{"compound": "Ag_Mo in free-standing monolayer 2H-MoTe2", "method": "r2SCAN+rVV10", "remark": "a lower bound, as the guest's own compounds aren't counted; not checked against measurements", "energy of formation when neutral, molybdenum-rich, taking silver from its fcc crystal [eV]": 3.70, "energy of formation when neutral, tellurium-rich, taking silver from its fcc crystal [eV]": 3.04}
{"compound": "amorphous In-Ga-Zn oxide (In:Ga:Zn = 3:2:1)", "system": "O atom (bonded to 2 In and 1 Ga; 2.69 Å from the defect) at interstitial H (charge +1; as a hydroxyl; nearest metals Ga at 2.5 Å, In at 2.6 Å, Ga at 2.6 Å, In at 2.7 Å and In at 2.8 Å)", "method": "r²SCAN", "remark": "such values missed their lab check; a learned potential made the glass", "oxygen-17 quadrupolar coupling C_Q [MHz]": 4.80, "EFG tensor asymmetry": 0.47}